Simulation summary

Compound & System & Functional & Remark & Result \\
\hline
gas-phase reaction HfI4 + HCl → HfClI3 + HI & - & ωB97X-D3(BJ) & - & Hf–I interatomic distance for the bond that reacts in the first reactant 2.64 Å; Mayer bond order of the first reactant's reacting hafnium–iodine bond 1.26; Hirshfeld partial charge on the Hf atom of the first reactant 0.39 e; reacting H-Cl bond distance in reactant 2 1.28 Å; second-reactant Mayer bond order for the H–Cl bond that undergoes reaction 0.99 \\
the product complex of the gas-phase reaction HfI4 + SiCl(OSiH3)3 → HfClI3 + SiI(OSiH3)3 & singlet; second reactant: a molecular model of a chloride; surface modeled: silica & ωB97X-D3(BJ) & - & distance between the Hf and I atoms whose bond is broken in the reaction 3.06 Å; MBO of the Hf–I bond that breaks in the reaction 0.38; distance between the Si and Cl atoms whose bond is broken in the reaction 3.63 Å; MBO of the Si–Cl bond that breaks in the reaction 0.02; hafnium–chlorine distance for the bond that the reaction forms 2.39 Å; Mayer bond order (MBO) of the Hf–Cl bond created during the reaction 1.05 \\
activated complex in the gas-phase reaction between HfI4 and SiH(NH2)3 yielding HfHI3 and SiI(NH2)3 & singlet path; second reactant: a molecular model of a hydride on nitride; surface modeled: silicon nitride & ωB97X-D3(BJ) & another of the model's groups binds in the highest saddle, which may lie too low & Hf-I distance (breaking bond) 3.01 Å; bond order (Mayer) of the Hf–I bond undergoing cleavage 0.42; Si-H distance (breaking bond) 2.12 Å; bond order (Mayer) of the Si–H bond undergoing cleavage 0.18; bond-forming Hf···H distance 1.87 Å; Mayer bond index for the forming Hf-H bond 0.75 \\
the reactant complex of the gas-phase reaction HfI4 + C6H5OH → Hf(OC6H5)I3 + HI & singlet; second reactant: a molecular model of a phenolic hydroxyl; surface modeled: an oxidised carbon mask, or a resist & ωB97X-D3(BJ) & - & distance between the Hf and I atoms whose bond is broken in the reaction 2.71 Å; MBO of the Hf–I bond that breaks in the reaction 1.01; distance between the H and O atoms whose bond is broken in the reaction 0.97 Å; MBO of the H–O bond that breaks in the reaction 0.90; hafnium–oxygen distance for the bond that the reaction forms 2.35 Å; Mayer bond order (MBO) of the Hf–O bond created during the reaction 0.30 \\
gaseous HfI(NMe2)⁻ & doublet, anion of: (dimethylamido)iodohafnium & ωB97X-D3(BJ) & - & Hf–I separation 2.787 Å; Hf–N separation 2.063 Å; angle between the Hf–I and Hf–N bonds 156 deg \\
gaseous HfI3⁺ & singlet, cation of: hafnium triiodide & ωB97X-D3(BJ) & - & Hf–I distance (center to ligand) 2.579 Å; ∠I–Hf–I 112 deg \\
gas-phase ligand-exchange intermediate (reactants HfI4 + BH3, products HfHI3 + BH2I) & on the singlet surface, new bonds made with the old ones still present & ωB97X-D3(BJ) & - & distance between the Hf and I atoms whose bond is broken in the reaction 2.86 Å; MBO of the Hf–I bond that breaks in the reaction 0.60; distance between the B and H atoms whose bond is broken in the reaction 1.24 Å; MBO of the B–H bond that breaks in the reaction 0.69; hafnium–hydrogen distance for the bond that the reaction forms 2.14 Å; Mayer bond order (MBO) of the Hf–H bond created during the reaction 0.26 \\